cubic Ca₃PbN [Pm3̄m] | DFT-r2SCAN | net spin moment 0.09 μB/atom